According to r2SCAN+rVV10, the reaction GeCl4 → GeCl3* + Cl* (opening one of the surface's Si-O bonds) on dehydrated surface of amorphous SiO2 bearing strained, exposed Si centers and 1.4 free OH groups per square nanometer (surface cell area 1.45 nm²) (remark: one patch of a glass that a learned potential made; the slab has a lower form) has a net Bader charge of the reacting Si atom at the TS of 3.30 e, a net Bader charge of the reacting O atom at the TS of -1.60 e, a net Bader charge of the reacting Ge atom at the TS of 2.01 e and a net Bader charge of the reacting Cl atom at the TS of -0.56 e. At the r2SCAN+rVV10 level, the reaction [C5H7O2]* + MoO2Br2 → Br* + [C5H7O2]MoO2Br at a full inhibitor layer of acetylacetone (enol) (bound by Hacac + NH2* → C5H7O2* + NH3; 3.4 per nm²) on a-Si3N4 surface bearing 4.3 NH2 groups and 4.3 NH groups per nm² (surface cell area 1.16 nm²) (remark: one patch of a glass that a learned potential made; the slab has a lower form) shows a net Bader charge of the reacting Si atom at the TS of 2.99 e, a net Bader charge of the reacting O atom at the TS of -1.21 e, a net Bader charge of the reacting Mo atom at the TS of 2.33 e and a net Bader charge of the reacting Br atom at the TS of -0.48 e.